Computed values

gas-phase ion-pair formation e⁻ + RuMe4 → RuMe3⁺ + CH3⁻ + e⁻ by r2SCAN-D4//ωB97X-D3(BJ) (remark: not checked against measurements) → thermochemical threshold at 0 K 9.93 eV
monolayer MoS2 with Cl_S substitutions at a density of 8.6 nm⁻², 1.40 nm² cell by r2SCAN+rVV10 (remark: a rebuilt layer, which a real surface needn't reach) → broken backbonds per supercell 4
Cu2O(100) with 5.6 bridging OH per nm² (a model of copper's native oxide), tetrakis(dimethylamido)hafnium adsorbed on a full inhibitor layer of ethanol (bound by EtOH + OH* → C2H5O* + H2O; 5.6 per nm²), less one molecule per cell,, 1.43 nm² cell by r2SCAN+rVV10 → shortest H(molecule)–H(surface) distance 2.16 Å, height of the precursor Hf atom above the topmost heavy atom of the undisturbed layer 3.6 Å, net QTAIM (Bader) charge of the adsorbed species 0.01 e
vapor-phase Si(SH)3 splitting into neutral Si(SH)2 and SH fragments by PBE0-D3(BJ)//ωB97X-D3(BJ) (remark: not checked against measurements) → ΔE_diss(0 K) 2.10 eV
Co in P63/mmc, no. 194, Ni replacing Co at the 1/3⟨11-20⟩(0001) edge dislocation, Burgers vector 1/3⟨11-20⟩, line along ⟨1-100⟩, glide plane (0001), one defect per 8.7 Å of line by RPBE → shortest interatomic distance to Ni at the core 2.43 Å, Löwdin charge on Ni at the dislocation core 0.23 e, Hirshfeld moment on the Ni atom at the dislocation core 0.69 Bohr magnetons, lowest-energy site to core center distance 5.5 Å, excess Voronoi volume of its most stable site in the clean dislocation core -3.1 %
free-standing (001) nanosheet of β-Ga2O3 (C2/m) containing 4 layers of cations, indexed on a 12.2 × 3.0 × 5.8 Å cell, bare by one-shot HSE06 on r2SCAN+rVV10 orbitals and geometries (remark: this method missed its lab check; it may have no barrier to the lower form; only metastable; the k-mesh can miss a band edge) → ionization energy from the bulk VBM at the surface with the higher vacuum level 10.33 eV, ionisation potential from the bulk valence band maximum at the lower-vacuum-level face 8.91 eV
SiCH3 on W(110) by optB88-vdW//rev-vdW-DF2 (remark: the same calculation in rev-vdW-DF2 missed its lab check) → formation energy taking CH4(g), SiH4(g) and H2(g) as reference states -1.42 eV
gas-phase reaction Mo(O)Et4 → Mo(O)Et3 + Et by ωB97M-V//PBE0-D3(BJ) → BDE at 298 K 127.8 kJ mol⁻¹, ΔrG (298 K, 1 bar) 59 kJ mol⁻¹, ΔrG (500 K, 1 bar) 14 kJ mol⁻¹, ΔrG (700 K, 1 bar) -30 kJ mol⁻¹